First-principles data

hydroxylated HfO$_2$ (monoclinic) (-111), 2.3 terminal + 2.3 bridging OH/nm^2, reaction O-H* + HfCp(NMe2)3 → O-Hf(C5H5)(NMe2)2* + HNMe2 (first ligand exchange), surface supercell of 1.31 nm² by rev-vdW-DF2//r2SCAN+rVV10 (remark: not checked against measurements; other bonds change too) -> reaction energy after desorption of the gaseous product, relative to the separated reactants -2.10 eV, reaction energy ΔE, separated reactants → adsorbed products (before desorption) -1.78 eV
gas-phase addition reaction of MoO$_2$Cl$_2$ with Si$_2$H$_6$ giving Mo(SiH$_3$O)$_2$Cl$_2$ by PW6B95-D3(BJ)//ωB97X-D3(BJ) (remark: not checked against measurements) -> enthalpy of reaction at 298 K -170.4 kJ/mol
AlF on Ru(0001) by rev-vdW-DF2 -> vibrational zero-point energy change accompanying adsorption 0.04 eV, net atoms-in-molecules (AIM) charge of the adsorbate 0.93 e, change in work function due to adsorption of one adsorbate per 1.02 nm² 0.45 eV, highest harmonic wavenumber of the adsorbate 828 cm-1
non-crystalline In–Ga–Zn oxide with [In]:[Ga]:[Zn] = 3:1:1, O atom (neighbours In at 2.02 Å (which has 5 O), In at 2.06 Å (6 O), In at 2.09 Å (6 O)), non-defective cell, melt-quench realization 4, spectrum broadened by 1 eV, photon energies calibrated using the experimental ZnO peak by r2SCAN with half a core hole (remark: not checked against measurements; a learned potential made the glass) -> O K-edge XAS peak cross-section (1st of 2 peaks) 1.11 Mb, O K-edge absorption cross section at the 2nd of 2 peaks 0.70 Mb
amorphous SiO$_2$ with a surface OH density of 4.1 nm⁻², band of the rock of CH3 bonded to N (the lower in wavenumber of 2 such; 4 modes per cell) at the reacting site after the step O-H* + Hf(NEtMe)4 → O-Hf(NEtMe)3* + HNEtMe, simulation cell of 1.5 nm² by r2SCAN+rVV10 (remark: one small patch, and a learned potential made the glass; the product may have lower forms) -> participation of the named motion in the band 52 %
clean copper (111) surface, RuO4 adsorbed on a full inhibitor layer of 3-hexyne (bound by hexyne → C6H9* + ½ H2; 2.7 per nm²), supercell area of 1.48 nm² by r2SCAN+rVV10 (remark: not checked against measurements; the inhibitors move aside, over an unknown barrier) -> energy of molecular adsorption, with negative values meaning bound -3.48 eV
amorphous ternary oxide containing gallium and zinc in a mole ratio of 1 to 5, Zn atom (bonded to 4 O; 3.52 Å from the defect) at an O vacancy holding one H (charge -1; as H on metal; the missing O was bonded to 1 Ga and 3 Zn; nearest metals Zn at 1.4 Å, Zn at 1.9 Å, Zn at 2.0 Å, Ga at 2.3 Å and Zn at 3.3 Å) by r²SCAN (remark: such values missed their lab check; a learned potential made the glass; it may ionize in a larger cell; metals trap two of the electrons, and in HSE06 such forms are almost never as stable as charge +1) -> ⁶⁷Zn quadrupole coupling C_Q (eQV_zz/h) 11.9 MHz, electric-field-gradient (EFG) asymmetry η 0.74
pair of neutral H and He atoms in vacuum, lowest-lying state found, taken as positive with the positive pole at He by scalar-relativistic r2SCAN -> dipole moment μ at an interatomic distance of 0.6 Å 3.31 D, dipole moment μ at an interatomic distance of 0.7 Å 2.51 D, dipole moment μ at an interatomic distance of 0.8 Å 1.96 D, dipole moment μ at an interatomic distance of 0.9 Å 1.56 D, dipole moment μ at an interatomic distance of 1 Å 1.25 D, dipole moment μ at an interatomic distance of 1.1 Å 1.01 D
SiCl$_2$I on the Si-terminated (111) surface of NiSi$_2$ by rev-vdW-DF2 -> net atoms-in-molecules (AIM) charge of the adsorbate -0.24 e, change in work function due to adsorption of one adsorbate per 1.15 nm² 0.21 eV, highest harmonic wavenumber of the adsorbate 525 cm-1
amorphous In-Ga-Zn oxide (In:Ga:Zn = 4:2:3), O atom (bonded to 2 In and 1 Ga at 1.83 to 2.14 Å), defect-free, quenched sample 2 by LAK on r2SCAN geometries (remark: such values missed their lab check; a learned potential made the glass) -> ¹⁷O quadrupolar coupling constant C_Q 5.85 MHz
CH$_3$ adsorbed on Mo(110) with a precoverage of 2.7 CH$_2$CHCH$_2$ nm⁻², A = 1.12 nm² by rev-vdW-DF2 (remark: this method missed its lab check on clean surfaces) -> adsorbate binding energy (negative = attractive) -2.44 eV, ΔΔE_ads vs. clean surface (positive = weaker binding) 0.25 eV
bare W(110), reaction Mo(cht)(CO)3 → C10H7MoO3* + H* (by C-H scission; Mo(cht)(CO)3 = tricarbonyl(cycloheptatriene)molybdenum) at a full inhibitor layer of 3-hexyne (bound by hexyne → C6H9* + ½ H2; 3.4 per nm²), 1.48 nm² cell, gas at 10 Pa by transition-state theory on rev-vdW-DF2//r2SCAN+rVV10 (remark: not checked against measurements; from a constrained structure, not a true saddle; the top may be a constrained point on the way into the layer; with estimated vibrations) -> log10(k/s⁻¹) from the adsorbed state at 250 °C -22.8
pristine TaC(100), surface Ta atom (bonded to 5 C; 0.2 Å below the surface's top heavy atom; one of 13 alike) by r2SCAN+rVV10 -> minimum bond distance r$_{min}$(Ta–C) 2.07 Å, d$_{max}$(Ta–C) 2.23 Å
one Cs atom on a free-standing trigonal-prismatic (1H) MoS$_2$ monolayer with two adjacent S top-bottom pairs missing by RPBE on r2SCAN+rVV10 geometries (remark: not checked against measurements) -> penetration barrier through the sheet from the landing site 6.51 eV
gaseous Se(vinyl), name: vinylselenium by ωB97M-V//ωB97X-D3(BJ) -> Se 4p component of the MO hosting the attached electron after geometry relaxation of the anion 80 %, C 2p component of the MO hosting the attached electron after geometry relaxation of the anion 19 %, r$_{rms}$ (added-electron orbital, anion at its optimized geometry) 1.9 Å
initially bare C-type (bixbyite) In$_2$O$_3$(111) after HCl adsorption to a surface coverage of 5.1 per square nanometer, removal of one surface atom as InCl3(g), cell area 1.78 nm² by r2SCAN+rVV10 (remark: not checked against measurements; a rebuilt layer, which a real surface needn't reach; an upper bound) -> removal energy at the easiest site found, with any ligands taken from the surface 4.50 eV
gas-phase reaction Sn(NEtMe)4 → SnH(NEtMe)3 + MeN=CHMe by r2SCAN-D4//PBE0-D3(BJ) (remark: not checked against measurements) -> H$_{TS}$ − H$_{reactants}$ at 298 K, single step 192.7 kJ/mol
amorphous MoO$_3$ slab with a surface OH density of 4.1 per nm², modeling the native oxide on molybdenum, butylphosphonic acid adsorbed, supercell area of 1.46 nm² by transition-state theory on HSE06-D3(BJ)//r2SCAN+rVV10 (remark: not checked against measurements; one patch of a glass that a learned potential made) -> E$_a$(molecular desorption, 250 °C) in the Arrhenius rate law 1.63 eV, log10 k$_{des}$ (k$_{des}$ in s⁻¹) for desorption of the intact molecule at 150 °C 0.7, log10 k$_{des}$ (k$_{des}$ in s⁻¹) for desorption of the intact molecule at 250 °C 4.4, log10 k$_{des}$ (k$_{des}$ in s⁻¹) for desorption of the intact molecule at 350 °C 6.9, log10 k$_{des}$ (k$_{des}$ in s⁻¹) for desorption of the intact molecule at 450 °C 8.7
N on O's site in amorphous InGaZnO4 (cooled at 270 K/ps), at an O site originally bonded to Zn at 2.00 Å, Zn at 2.00 Å, In at 2.09 Å, Ga at 2.26 Å by DD-PBE0 (remark: a learned potential made the glass; not checked against measurements, and a related check on crystals missed; a single hole may be bound too weakly; one site in one model) -> E$_{CBM}$ - E(0/-) 0.83 eV, E(0/-) - E$_{VBM}$ 2.42 eV
N-for-O substitution in amorphous In-Zn oxide with 2 In to every 1 Zn, at an O position whose bonds to In were 2.13, 2.17, 2.18 and 2.24 Å long before the defect was created by r²SCAN (remark: a learned potential made the glass; not checked against measurements, and a related check on crystals missed; a single hole may be bound too weakly; one site in one model; in a larger cell the conduction band may take its electrons) -> effective U parameter (correlation energy) -0.20 eV
vacancy on the Al sublattice at the Al-terminated (101) facet of D0_22-ordered Al$_3$Hf, bulk-terminated, minimum-surface-energy termination by RPBE + transition-state theory with r2SCAN vibrations (remark: the same calculation in r2SCAN missed its lab check on pure metals' adatoms) -> log10 of the surface-defect hopping diffusivity in cm²/s at 300 °C, transverse to [010] -7.7, log10 of the surface-layer thickness–diffusivity product for mass transport (δD, cm^3 s^-1), 100 °C, across [010], at exact stoichiometry -20.8, log10 of the surface-layer thickness–diffusivity product for mass transport (δD, cm^3 s^-1), 300 °C, across [010], at exact stoichiometry -16.8, log10 of the surface-layer thickness–diffusivity product for mass transport (δD, cm^3 s^-1), 400 °C, across [010], at exact stoichiometry -15.7
elementary step Ta(NH$_2$)Br$_2$* → Ta(NH)Br$_2$* + H* on the N-terminated (10-11) surface of ε-phase TaN by harmonic transition-state theory on rev-vdW-DF2 (remark: this method missed its lab check on barriers) -> 200 °C forward rate constant, log10(k/s⁻¹) 5.3, 300 °C forward rate constant, log10(k/s⁻¹) 6.6, 400 °C forward rate constant, log10(k/s⁻¹) 7.5, log10 of the backward rate constant in site⁻¹ s⁻¹ at 300 °C and unit coverages -6.9
layer of (100)-oriented o-Hf$_{0.5}$Zr$_{0.5}$O$_2$ with an amorphous SiO$_2$ underlayer, O atom (bonded to 1 Si at 1.65 Å, 1 Hf at 2.22 Å and 1 Zr at 2.30 Å; 3.8 Å from the defect's centre; at the interface) at an O vacancy (charge +2; 0.4 Å into the orthorhombic Hf0.5Zr0.5O2 from the interface) in a stack by r2SCAN ΔSCF on HSE06 geometries (remark: atoms' shifts narrowly missed their lab check; one small model of the interface; the alloy is an ordered stand-in; atoms move off their sites) -> core-level O 1s binding-energy shift (relative to the mean line inside the orthorhombic Hf0.5Zr0.5O2 without the defect) 0.79 eV
substitutional Ti at the Ni site 0.3 Å below the Ni/Si-terminated NiSi(111) surface, axis convention b < a < c, Ti relaxes away from the substitutional site by BEEF-vdW on rescaled rev-vdW-DF2 geometries (remark: the same calculation in rev-vdW-DF2 missed its lab check on pure metals) -> Ti-for-Ni substitutional energy E$_{subst}$ (reference states: pure solid Ti, pure ferromagnetic solid Ni) 0.18 eV, segregation energy E$_{seg}$ with respect to the same type of site at a depth of 4.0 Å (negative if this site is favoured) -0.87 eV